formula; space group; system; theory; remark; result; experiment
Ca3In2As4; #58; -; r2SCAN+rVV10; -; "maximum phonon frequency 260 cm^-1; highest LO phonon frequency at Γ 260 cm^-1; mean phonon frequency 146 cm^-1; Debye temp. (from avg. phonon frequency) 281 K; largest phonon band gap 0 cm^-1; vibrational zero-point energy 27.2 meV per atom"; -
Cu2MgSiSe2S2; C2; -; r²SCAN; signs depend on the cell's orientation; "piezoelectric stress coefficient e14 0.13 C/m2; piezoelectric stress coefficient e16 -0.18 C/m2; piezoelectric stress coefficient e21 -0.11 C/m2; piezoelectric stress coefficient e22 -0.03 C/m2; piezoelectric stress coefficient e23 0.12 C/m2; piezoelectric stress coefficient e25 0.05 C/m2"; -
ZnMnP2O7; #14; -; r2SCAN+U; -; "1D u_rms(Zn) at 298 K 0.084 Å; 1D u_rms(Mn) at 298 K 0.082 Å; 1D u_rms(P) at 298 K 0.068 Å; 1D u_rms(O) at 298 K 0.095 Å"; -
Ga4Sb3As; #121; -; r2SCAN+rVV10 and r2SCAN; -; average electronic contribution to the dielectric constant 14.54; GaAs0.25Sb0.75 (alloy): electronic permittivity = 12.1 (film, 77 K, spectral thermal emittance)
AgGaGeO4; #82; -; r²SCAN; -; "maximum TSM electromechanical coupling k² 6.7 %; highest e31,f under substrate clamping 0.46 C/m2; maximum thin-film energy harvesting figure of merit 3.2 GPa"; -
Ge3(PO4)F3; P1; -; r²SCAN; signs depend on the cell's orientation; "second-order non-linear optical coefficient d11 -0.77 pm/V; second-order non-linear optical coefficient d13 -0.73 pm/V; second-order non-linear optical coefficient d33 0.35 pm/V; second-order non-linear optical coefficient d23 -0.34 pm/V; second-order non-linear optical coefficient d31 -0.33 pm/V; second-order non-linear optical coefficient d32 -0.31 pm/V"; -
Cs2LiNd(BO3)2; #57; -; r²SCAN; -; "vibrational free energy at 50 K 80 meV per atom; vibrational free energy at 100 K 76 meV per atom; vibrational free energy at 200 K 63 meV per atom; vibrational free energy at 298 K 42 meV per atom; vibrational free energy at 600 K -55 meV per atom; vibrational free energy at 1000 K -236 meV per atom"; -
RbCr(SO4)2; #147; -; r2SCAN+U; without LO-TO splitting; highest optical phonon frequency at Γ 1277 cm^-1; -
cubic perovskite RbPbCl3; Pm-3m; electrons; r2SCAN+SOC; -; "S (300 K, doping 1e+18 cm⁻³) -281 uV/K; S (300 K, doping 1e+19 cm⁻³) -114 uV/K; S (300 K, doping 1e+20 cm⁻³) -36 uV/K"; -
Cu2HgSnTe3Se; #8; free carriers (electrons); HSE06+SOC; -; "peak thermoelectric power factor per relaxation time at 300 K 2.4 ×10¹⁰ W/(m K² s); peak thermoelectric power factor per relaxation time at 600 K 8.4 ×10¹⁰ W/(m K² s); peak thermoelectric power factor per relaxation time at 900 K 17 ×10¹⁰ W/(m K² s)"; -
V3Rh; #223; -; r²SCAN; -; "plasma frequency 3.8 eV; RMS Fermi speed 0.39 ×10⁶ m/s; N(EF) for both spins 0.48 per eV per atom; electron-phonon coupling strength 0.28; transport electron-phonon coupling constant 0.30; λtr-weighted median phonon energy 26 meV"; -
L1₁-ordered PtCu; -; -; PBEsol+SOC; -; phonon cutoff energy 31 meV; -
Sc5Ge3; #193; -; r²SCAN; -; "rms displacement of Sc along c at 298 K 0.083 Å; rms displacement of Sc perpendicular to c at 298 K 0.078 Å; rms displacement of Ge along c at 298 K 0.093 Å; rms displacement of Ge perpendicular to c at 298 K 0.069 Å"; -
monoclinic Ag2Te; -; -; r2SCAN+SOC; The undoped crystal's own electrons and holes change the coefficient by 10 μV/K or more up to 10²⁰ per cm³ at 300 K, up to 10²⁰ at 600 K and up to 10²⁰ at 900 K, and the second set's often at heavier doping and lower temperature too. Those values hang on the overlap, and on giving electrons and holes the same relaxation time. r2SCAN can close a real gap. HSE06 gives these bands a gap of 0.03 eV; "S (undoped, τ ∝ 1/DOS, 300 K) -68 uV/K; S (undoped, τ ∝ 1/DOS, 600 K) -56 uV/K; S (undoped, τ ∝ 1/DOS, 900 K) -50 uV/K"; -
Fe13Ge3; #221; at 600 kelvin; r²SCAN; -; "median mean free path of heat-carrying phonons 4.4 nm; median group velocity of heat-carrying phonons 3.1 km s⁻¹; κ-weighted median phonon relaxation time 1.4 ps"; -
K2MnP2S6; #14; -; r2SCAN+rVV10; -; volume per atom 24.1 A^3/atom; -